{"compound": "tetragonal ordered Ta0.8Nb0.2Mo", "space_group": "P4/mmm", "method": "optB88-vdW", "density of states within about 0.2 eV of the Fermi level [states/eV per atom]": 0.678}
{"compound": "tetragonal TiNi4Cu3(100) surface", "space_group": "I4/mmm", "system": "9.1 Å slab", "method": "GGA-PBEsol", "density of states within about 0.2 eV of the Fermi level [states/eV per atom]": 0.653}